{"compound": "bare α-Al2O3(0001)", "system": "Cl atom (bonded to Al of the surface) of intact adsorbed SnCl4, coverage 0.73 per nm²", "method": "PBEsol ΔSCF on r²SCAN+rVV10 geometries", "remark": "its lab check passed, but had no case like this; partly dissociated, with a bond stretched by over 18%; at best metastable, as a reacted form is lower", "Cl 2p3/2 binding energy (referenced to the vacuum level of the adsorbate-free surface, calibrated to one measured line) [eV]": 203.84}
{"compound": "clean Al(111) surface", "system": "Cl atom (in Cl4Ta; bonded to Ta, and to Al of the surface; one of 2 alike) of the adsorbed product of the step TaCl5 → TaCl4* + Cl*, surface coverage 0.91 nm⁻²", "method": "r²SCAN ΔSCF on r²SCAN+rVV10 geometries", "remark": "its lab check passed, but had no case like this; the product may have lower forms", "Cl 2p3/2 core-level binding energy relative to E_F (calibrated against one experimental peak) [eV]": 199.10}
{"compound": "clean Co(0001) surface", "system": "Cl atom (bonded to Ta, and to 2 Co of the surface; one of 2 alike) of intact adsorbed TaCl5, surface coverage 1.19 nm⁻²", "method": "RPBE ΔSCF on r²SCAN+rVV10 geometries", "remark": "its lab check passed, but had no case like this", "Cl 2p3/2 core-level binding energy relative to E_F (calibrated against one experimental peak) [eV]": 198.90}
{"compound": "low-cristobalite SiO2(101) with surface chlorine at an areal density of 4.9 nm⁻²", "system": "Cl atom (in CH3AlCl; bonded to Al) of reacted AlMe2Cl (split into CH3AlCl2 (with Cl from the slab, on Cl) and CH3 (on Si)), surface coverage 0.61 nm⁻²", "method": "PBEsol ΔSCF on r²SCAN+rVV10 geometries", "remark": "its lab check passed, but had no case like this; other products may be lower", "Cl 2p3/2 binding energy (referenced to the vacuum level of the adsorbate-free surface, calibrated to one measured line) [eV]": 204.66}
{"compound": "clean Ag(111) surface", "system": "Cl atom (bonded to 3 Ag of the surface) of the adsorbed product of the step MoO2Cl2 → MoO2Cl* + Cl*, surface coverage 0.87 nm⁻²", "method": "r²SCAN ΔSCF on r²SCAN+rVV10 geometries", "remark": "its lab check passed, but had no case like this; the product may have lower forms", "Cl 2p3/2 core-level binding energy relative to E_F (calibrated against one experimental peak) [eV]": 197.64}
{"compound": "clean Cu(111) surface", "system": "Cl atom (bonded to Al; Cl-Al 2.18 Å) of intact adsorbed Al2Cl6, surface coverage 1.14 nm⁻²", "method": "RPBE ΔSCF on r²SCAN+rVV10 geometries", "remark": "its lab check passed, but had no case like this; partly dissociated, with a bond stretched by over 18%; at best metastable, as a reacted form is lower", "Cl 2p3/2 core-level binding energy relative to E_F (calibrated against one experimental peak) [eV]": 198.45}
{"compound": "bare Pt(111)", "system": "Cl atom (in Cl3Ti; bonded to Ti, and to Pt of the surface; one of 2 alike) of the adsorbed product of the step TiCl4 → TiCl3* + Cl*, coverage 0.94 per nm²", "method": "PBEsol ΔSCF on r²SCAN+rVV10 geometries", "remark": "its lab check passed, but had no case like this; the program warned about the relaxation's electronic state; the product may have lower forms", "Cl 2p3/2 core-level binding energy relative to E_F (calibrated against one experimental peak) [eV]": 198.24}
{"compound": "bare diamond(100), with symmetric dimers (2×1)", "system": "Cl atom (bonded to C of the surface) of reacted SiCl4 (split into Cl3Si (on C) and Cl (on C)), coverage 0.99 per nm²", "method": "HSE06 ΔSCF on r²SCAN+rVV10 geometries", "remark": "its lab check passed, but had no case like this; other products may be lower", "Cl 2p3/2 binding energy (referenced to the vacuum level of the adsorbate-free surface, calibrated to one measured line) [eV]": 205.07}